Computed values

[r²SCAN+U] WP4O12 in C2/c: bulk modulus B = 54 GPa
[DFT (r2SCAN)] Sr2Pd3PtSi4 in P-4m2: bulk modulus B = 103 GPa